Calculated properties

According to WC, the Zn₂MgN₂(112̄0) surface (space group P3̄m1, #164) (d_slab = 8.3 Å) has a surface energy of 2.1 J/m2. At the r²SCAN level, NiCrBaAs₂ (space group I4̄m2, #119) (remark: doubtful) shows a lattice constant a of 3.994 Å and a lattice constant c of 13.22 Å. According to r²SCAN, neutral V_B in Fe₂Y₃B₂N₃ (space group I4/mmm, #139) (50-atom supercell, referenced to the pure elements) has a defect formation energy of 2.6 eV. According to optPBE-vdW, HfTiPt3 (space group Cmcm) (remark: doubtful: it includes the strain energy of another functional's geometry) has an energy of formation of -1.0 eV/atom. At the r²SCAN+SOC level, the Cu₄Au(110) surface (space group I4/m, #87) (d_slab = 12.4 Å) shows a density of states within about 0.2 eV of the Fermi level of 0.334 states/eV per atom. At the BLYP level, a neutral Cd vacancy (site 3 of 3) in CuCd6InO8 (space group P-42m) (32-atom cell) shows a density of states within about 0.4 eV of the Fermi level of 0.239 states/eV per atom, a spin polarisation near the Fermi level of -53.42 %, a net spin moment of the cell of 2.088 μB and a largest spin moment on one atom of 0.536 μB. At the r²SCAN level, the SnPt₂LaP(110) surface (space group P4/nmm, #129) (d_slab = 8.9 Å) shows a surface energy of 1.0 J/m2. According to N12, Ga_Cr in Cu3Au-type Pt₃Cr (substitution level 1/8) has a density of states within about 0.4 eV of the Fermi level of 1.127 states/eV per atom, a spin polarisation near the Fermi level of 54.11 %, a net spin moment of the cell of 18.56 μB and a largest spin moment on one atom of 2.614 μB. At the r²SCAN level, Co_Pt (site 4 of 4) in Pt₉Fe₂Sc (space group P4/mmm, #123) (5.56% Co substitution) (remark: not the ground state) shows a lattice constant a of 3.908 Å, a lattice constant c of 11.73 Å, a mean distance from the doped site to its 12 nearest neighbours of 2.745 Å and a change in volume per atom of -0.927 %. At the r²SCAN level, neutral V_Ag (16-fold site) in Ag₆Pt₇ (space group R3̄m, #166) (52-atom cell, Ag-rich growth conditions) shows a defect formation energy of 1.0 eV. According to HSE06, a thin (100)-oriented layer of CuAsSe₂ (≈8-Å-thick layer with the outermost As substituted by P, indices in the ordered crystal's lattice basis) has a calculated band gap of 0.9 eV. According to LDA, the (100) surface of IrAsTe (space group Pmn21) (9.8 Å film) (remark: doubtful: it includes the strain energy of another functional's geometry) has a surface energy of 1.6 J/m2. According to r²SCAN+rVV10, Ta_Mo in ZnTeMoO₆ (space group P2₁2₁2, #18) (substitution level 1/4) has a net spin moment of the cell of 1 μB and a largest spin moment on one atom of 0.196 μB. At the PBEsol level, a neutral O vacancy (4-fold site) in SrCO3 (space group Imm2) (30-atom cell) shows a calculated widest gap near the Fermi level of 2.910 eV and a calculated gap between filled and empty levels of 2.910 eV. According to LDA+U, the (001) surface of Ni2PtF8 (space group C2/m) (4.2 Å film) (remark: not the ground state) has an electron affinity of 5.7 eV. At the r²SCAN level, Ge substituting for Si in PuSi (space group Pnma) (12.5% Ge) shows a density of states within about 0.4 eV of the Fermi level of 1.166 states/eV per atom, a spin polarisation near the Fermi level of 73.74 %, a net spin moment of the cell of 47.32 μB and a largest spin moment on one atom of 5.106 μB.